First-principles data

According to hybrid DFT (HSE06), ScTi3N5 in No. 8 has a theoretical band gap of 2.1 eV. At the DFT (r2SCAN) level, La3Ag3As4 in No. 12 shows an energy of formation of -1.1 eV/atom. At the DFT (r2SCAN) level, Mn2CoNi2 in No. 139 shows a volume of 12 Å³/atom. According to r2SCAN+D4, Ag5BiSe4 in P2/m has a net moment of 0.0 μB/atom.